Simulation summary

Compound  Space group  Functional  Result
Sr2NiHfS5  Cmc21  r2SCAN meta-GGA  elastic stiffness C44 21.4 GPa; elastic stiffness C55 29.9 GPa; elastic stiffness C66 30.1 GPa
K3YU2Se6  C2/m  r2SCAN+rVV10  maximum integrated spin magnetization within an atomic sphere 2.67 Bohr magnetons